Crystal, Space group, System, Theory, Result
hexagonal GeSiSn₂, "P6̄m2, no. 187", "neutral lithium interstitial defect, 32-atom cell", PBEsol, N(E) within ~0.4 eV of E_F 0.200 states/eV per atom
Pd7GaAs2Te2, I4/mmm, "I substituting for Te, 1 in 4", r2SCAN, N(E) within ~0.4 eV of E_F 0.348 states/eV per atom
Cu11Ga3, Pm, -, LDA, N(E) within ~0.4 eV of E_F 0.292 states/eV per atom
monoclinic C₄CrMo₄Ta, "P2/m, no. 10", -, HSE12, N(E) within ~0.4 eV of E_F 0.327 states/eV per atom; spin polarisation of the electronic states near the Fermi level -1.15 %; largest single-site spin moment (m_max) 2.570 μB; mixing enthalpy with respect to R3̄m TaMo₂C₂ and R3̄m CrMo₂C₂ 9.951 meV/atom